crystal & symmetry & functional & average of the 4 shortest interatomic distances from the Hf site [Å] \\
\hline
GeHf3O8 & C2 & DFT (PBEsol) & 1.932 \\
monoclinic Ge$_{5}$HfN$_{8}$ & Pm, #6 & DFT (PBE) & 2.015 \\